Computed values

With r²SCAN+rVV10, we obtain for a shorted capacitor of (0001)-oriented wurtzite-type Al0.67Sc0.33N with (001)-oriented, SrO-terminated SrMoO3 electrodes (8 cation planes thick, ordered alloy with zigzag chains of the rarer cation, cubic perovskite SrMoO3 strained to fit the film, abrupt single-domain model) (remark: not checked against measurements; an electrode reconstructed; sensitive to spin; carriers spilled into the film in r2SCAN+rVV10, so barriers and fields reflect a pinned band edge, not the interface) a dielectric displacement at the film centre of 61.7 μC/cm².